Computed values

Within HSE06, the complex formed by zirconium incorporated on the aluminum sublattice and silicon incorporated on the aluminum sublattice in α-aluminium oxide (lowest formation energy configuration for each q) (remark: the pair may not be bound; not checked against measurements) is found to have a formation energy change ΔE_form at the VBM for defect charge +2 and a -1.5% hydrostatic change in cell volume of 201 meV, a formation energy change ΔE_form at the VBM for defect charge +2 and a +1.5% hydrostatic change in cell volume of -195 meV, an E_form(ε_biax = -2%) − E_form(ε_biax = 0), (001) plane, q = +2, EF = EV of 626 meV, an E_form(ε_biax = +2%) − E_form(ε_biax = 0), (001) plane, q = +2, EF = EV of -156 meV, a ΔE_form (-1% strain, uniaxial stress ∥ [100], q = +2, EF at VBM, most stable orientation) of 106 meV and a ΔE_form (+1% strain, uniaxial stress ∥ [100], q = +2, EF at VBM, most stable orientation) of -31 meV.
the reaction Ru(CH2CHCHCH2)(PhEt)* → Ru(CH2CHCHCH)(PhEt)* + H* on Ru(0001) precovered with 7.5 CO per nm² (1.59 nm² cell, PhEt: ethylbenzene) was studied in optB88-vdW//rev-vdW-DF2 (remark: the same calculation in rev-vdW-DF2 missed its lab check on clean surfaces' barriers), where its transition-state energy relative to the gas-phase reactant equals -1.35 eV.
Within HISS, C on Si's site near the interface of Al2O3 on 4H-SiC(0001) (1.0 Å into the 4H-SiC from interface 1, the Si face, (0001), of 4H-SiC against Al2O3, at a site bonded to 3 C + 1 O) (remark: one site in one model; includes a wider rearrangement of the stack; not converged with the cell's size; an unsure charge correction; the same calculation in HSE06 missed its lab check) is found to have a thermodynamic transition level ε(0/-2) relative to the 4H-SiC valence band maximum of 2.99 eV.
H diffusion into the Co/Si-terminated CoSi2(110) surface (most weakly bound H adatom at a coverage of 9.9 atoms/nm² (8 per cell), the rest remaining adsorbed, from its most stable surface site to its most stable subsurface site within 2.15 Å of the surface) was studied in BEEF-vdW on rescaled rev-vdW-DF2 geometries (remark: not checked against measurements; metastable, as a structure with another adatom moved lies lower; the saddle leads to a state with another adatom moved), where its overall energy barrier without zero-point correction equals 1.35 eV.
The complex formed by nitrogen incorporated on the oxygen sublattice and boron incorporated on the silicon sublattice in zircon-type hafnium orthosilicate (charge -1, spin 1/2, about Cs symmetry, nucleus: Hf with 7 O at 2.11 to 2.36 Å and 1 N at 2.24 Å, 2.24 Å from the atom with the most spin) was studied in r2SCAN on HSE06 geometries (remark: the isotropic part lacks core polarization), where its isotropic hyperfine coupling constant of ¹⁷⁷Hf equals -22.0 MHz and its ¹⁷⁷Hf anisotropic hyperfine parameter b (A∥ = a + 2b) equals -0.57 MHz.
Within PBE0-D3(BJ) on r2SCAN+rVV10 geometries, the reaction Se-Se + HF → Se-F + H-Se of one molecule with one Se-Se bond in As2Se3 (amorphous) (at one typical 2.33 Å bond, attacked Se bonded to 1 Se and 1 As, leaving Se bonded to 1 Se and 1 As at 103° to the bond) (remark: barely checked against measurements; a learned potential made the glass; probably about 0.2 eV too low, to judge by coupled cluster on molecules; the highest of 2 saddles) is found to have an energy of the activated complex relative to the free gas and the bare glass of 2.18 eV and an energy barrier relative to the most stable pre-reaction complex at the bond of 2.62 eV.
An O atom (bonded to 1 In and 3 Zn; 3.06 Å from the defect) at interstitial H (charge -1; as a hydroxyl; nearest metals Zn at 2.2 Å, In at 2.4 Å, In at 2.6 Å, Zn at 2.7 Å and Zn at 2.8 Å) in amorphous mixed oxide of indium, gallium and zinc in the atomic proportions 2:1:3 was studied in r2SCAN (remark: not checked against measurements; a learned potential made the glass; it may ionize in a larger cell; metals trap two of the electrons, and in HSE06 such forms are almost never as stable as charge +1; without the cell's charged background, about 0.2 eV higher per unit of positive charge; with the core hole its sign may differ), where its initial-state O 1s core-level binding energy shift relative to the O average in the defect-free film equals 0.06 eV and its O 1s binding energy shift without final-state effects, relative to the same atom in the absence of the defect equals 0.10 eV.
Within RPBE on rescaled r2SCAN geometries, a free-standing 1.48 nm thick (11-20) film of Pd2Al3 in P-3m1 (number of atomic layers: 7, T: 300 K, transport axis: [0001]) (remark: not checked against measurements) is found to have a conductance per unit width in the ballistic limit of 10.4 G₀/nm, a ballistic conductance per unit area of 0.541 ×10¹⁵ S/m², a ballistic conductance per unit area relative to bulk of 1.19 and a conductivity relative to bulk at the same constant relaxation time of 0.915.
An In atom (bonded to 6 O; 3.92 Å from the defect) at an O vacancy holding one H (charge +1; as H on metal; the missing O was bonded to 3 In; nearest metals In at 2.2 Å, In at 2.5 Å, In at 2.6 Å, In at 2.8 Å and Ga at 3.0 Å) in In-Ga-O in the amorphous phase (In:Ga at. ratio 3:1) was studied in HSE06 on r2SCAN geometries (remark: such values missed their lab check, which had only other elements; a learned potential made the glass), where its ¹¹⁵In nuclear quadrupole coupling constant (C_Q) equals 161 MHz.
A Zn atom (bonded to 4 O; 3.16 Å from the defect) at an O vacancy (charge +2; the missing O was bonded to 2 Ga and 1 Zn; nearest metals Ga at 1.9 Å, Ga at 2.0 Å, Zn at 2.0 Å, Zn at 3.2 Å and Ga at 3.3 Å) in Ga-Zn-O in the amorphous phase (Ga:Zn at. ratio 2:1) was studied in r2SCAN (remark: not checked against measurements; a learned potential made the glass; includes a lasting rearrangement of the glass; without the cell's charged background, about 0.2 eV higher per unit of positive charge; with the core hole its sign may differ), where its initial-state Zn 1s core-level binding energy shift relative to the Zn average in the defect-free film equals 0.08 eV and its Zn 1s binding energy shift without final-state effects, relative to the same atom in the absence of the defect equals -0.05 eV.
The complex formed by lithium incorporated on the magnesium sublattice and lithium incorporated on the magnesium sublattice in magnesia (charge -1, spin 1/2, about C2v symmetry, nucleus: O with 4 Mg at 2.09 to 2.13 Å and 2 Li at 2.33 to 2.34 Å, with the most spin) was studied in HSE06 (remark: HSE06, which gave the structure, may spread the hole too far), where its net p-electron spin within the atom's projector augmented-wave sphere equals 0.585 electrons.
Within HSE06, the complex formed by tantalum incorporated on the hafnium sublattice and lanthanum incorporated on the hafnium sublattice in m-hafnium dioxide (charge -1, spin 1/2, about C1 symmetry, nucleus: Hf with 7 O at 2.04 to 2.24 Å, 3.5 Å from the atom with the most spin) (remark: hardly checked against measurements for such a metal; the isotropic part lacks core polarization) is found to have a ¹⁷⁷Hf A-tensor eigenvalue of smallest magnitude of 5.36 MHz, an intermediate-magnitude principal value of the ¹⁷⁷Hf hyperfine tensor of 5.93 MHz and a largest-magnitude principal value of the ¹⁷⁷Hf hyperfine tensor of 6.19 MHz.
the reaction Si3H8* + Cl* → SiH3SiH2SiH2* + HCl* on Si/Ti-terminated C54-TiSi2(131) (axes a < b < c) was studied in harmonic transition-state theory on rev-vdW-DF2 (remark: this method missed its lab check on barriers; close to its periodic image, so may depend on the cell's size; a reactant or product has no intact minimum), where its log10 of the forward rate constant in s⁻¹ at 200 °C, per site at unit coverages equals -9.2, its log10 of the forward rate constant in s⁻¹ at 300 °C, per site at unit coverages equals -5.4 and its log10 of the forward rate constant in s⁻¹ at 400 °C, per site at unit coverages equals -2.6.
Within r2SCAN, vanadium disilicide in P6_222 (C40, tension ∥ [2-1-10], all other σij = 0) (remark: run without spin, though a magnetic state lies lower at the highest stress) is found to have a lateral strain ε_lat parallel to [0001] at 1% axial extension of -0.2 %, a lateral strain ε_lat parallel to [0001] at 2.5% axial extension of -0.4 %, a lateral strain ε_lat parallel to [0001] at 5% axial extension of -0.8 %, a lateral strain ε_lat parallel to [0001] at 7.5% axial extension of -1.1 %, a lateral strain ε_lat parallel to [0001] at 10% axial extension of -1.5 % and a lateral strain ε_lat parallel to [0001] at 12.5% axial extension of -1.9 %.
The complex formed by a native carbon interstitial and sulfur incorporated on the carbon sublattice in 4H-carborundum (at the h site of C, total magnetic moment 1 μ_B for q = +1 and 0 μ_B for q = 0, metastable configuration for q = +1) was studied in r2SCAN + one-dimensional multiphonon theory with HSE06 coupling (remark: it has rearranged away from the named sites; such values missed their lab check badly, and real capture can be far faster), where its direct multiphonon-emission cross section for valence-band hole capture at 300 K, q = 0 equals 1.3e-15 cm².
the Zn interstitial at the a-SiO2/a-InGaZnO4 interface, structural model 2 (depth of 0.7 Å in amorphous SiO2 from interface 1, 4 O neighbor(s) in charge state +2, 4 O neighbor(s) in charge state 0) was studied in HISS (remark: one site in one model; includes a wider rearrangement of the stack; the same calculation in HSE06 missed its lab check), where its effective correlation energy U_eff at charge state +1 equals -1.24 eV.
Within r2SCAN on HSE06 geometries, the complex formed by zirconium incorporated on the aluminum sublattice and silicon incorporated on the aluminum sublattice in aluminium nitride (charge 0, spin 1, about C1 symmetry, nucleus: Zr with 5 N at 2.12 to 2.67 Å, part of the defect and with the most spin) (remark: hardly checked against measurements for such a metal; the orbital term is left out, and may be large; the isotropic part lacks core polarization; in a test radical the isotropic part was over 25% off the all-electron value) is found to have an axial hyperfine parameter b of ⁹¹Zr (defined by A∥ = a + 2b) of -5.49 MHz.
Within r2SCAN, a Ga atom (bonded to 5 O; 3.94 Å from the defect) at an O vacancy holding one H (charge +1; as H on metal; the missing O was bonded to 2 In and 1 Ga; nearest metals Ga at 1.9 Å, In at 2.7 Å, Ga at 3.0 Å, Ga at 3.2 Å and In at 3.2 Å) in In-Ga-O in the amorphous phase (In:Ga at. ratio 1:2) (remark: such values missed their lab check; a learned potential made the glass) is found to have a ⁷¹Ga NMR quadrupolar coupling parameter C_Q of 16.8 MHz and an EFG tensor asymmetry of 0.36.
An O atom (bonded to 3 Ga; 2.55 Å from the defect) at an O vacancy with one H 2.2 Å away (charge -1; as H on metal; the missing O was bonded to 1 In, 1 Ga and 1 Zn; the metals nearest to the vacant site are In at 1.6 Å, Ga at 1.7 Å, Zn at 2.5 Å, Zn at 2.7 Å and Ga at 3.7 Å) in a-InGaZnO4 was studied in HSE06 on r2SCAN geometries (remark: such values missed their lab check; a learned potential made the glass; metals trap two of the electrons, and in HSE06 such forms are almost never as stable as charge +1), where its C_Q(¹⁷O) equals 5.90 MHz.
Within DLPNO-CCSD(T)/CBS//B3LYP-D4 plus ωB97M-V/SMD solvation, the Ga-As bond-breaking step in wet etching of GaAs (modeled by the Ga(OH)2(H2O)-AsH2 cluster) by liquid water (neat H₂O, hydrolytic route, 3 added explicit H₂O) (remark: this method missed its lab check; in ωB97M-V/SMD it lies below a neighboring minimum, so is no barrier from that side; includes the metal's uptake of water; the metal may hold too few waters) is found to have a Gibbs free energy of TS2 (Ga–As bond cleavage) relative to the separated reactants at 25 °C of 35.3 kJ/mol.
Within RPBE, Mo diffusion along the Σ5 (210)[001] symmetric tilt grain boundary in fcc Ir (remark: the same calculation in r2SCAN missed its lab check) is found to have a diffusion barrier of the Mo_IrV_Ir pair along [001] of 1.55 eV, a diffusion barrier of the Mo_IrV_Ir pair along [1-20] of 1.89 eV, a Mo interstitial/interstitialcy migration energy, [001] direction of 1.39 eV and a Mo interstitial/interstitialcy migration energy, [1-20] direction of 1.68 eV.
Within B3LYP-D4/C-PCM, the Si-N bond-breaking step in wet etching of SiCN (modeled by the Si(OH)3-N(CH3)SiH3 cluster) by liquid water (in neat water with 3 additional explicit waters, associative route) (remark: this method missed its lab check; ωB97M-V's Si-N barriers are far below those from measured etch rates) is found to have a Gibbs free energy at 25 °C of the upper point relative to the lower point (points taken from the ωB97M-V barrier) of 82.2 kJ/mol.
Vacancy-assisted sodium migration in platinum dialuminide in Fm-3m (substitutional on the Al site, paired with an Al vacancy, chemical potentials limited by the elemental phases or spontaneous vacancy formation, competing compounds neglected) was studied in PBEsol on r2SCAN geometries (remark: the same calculation in r2SCAN missed its lab check; diffusion in real samples may be far faster), where its diffusion activation energy at the equilibrium vacancy concentration under Pt-rich conditions equals 1.80 eV and its diffusion activation energy at the equilibrium vacancy concentration under Al-rich conditions equals 3.10 eV.
A substitutional nickel impurity in cubic diamond (carbon) (charge 0, spin 1, about C3v symmetry, nucleus: Ni with 4 C at 1.76 to 1.77 Å, part of the defect and with the most spin) was studied in r2SCAN on HSE06 geometries (remark: transition-metal guests' couplings missed their lab check; the orbital term is left out, and may be large), where its ⁶¹Ni anisotropic hyperfine interaction constant b (A∥ = a + 2b) equals 38.2 MHz.